Computed values

Pt4In3Sn (I4/mmm, No. 139)
functional: r2SCAN
Debye temperature derived from elastic moduli: 116.2 K

HfZrO4 (Cmmm)
functional: BEEF-vdW
Debye temperature derived from elastic moduli: 525.1 K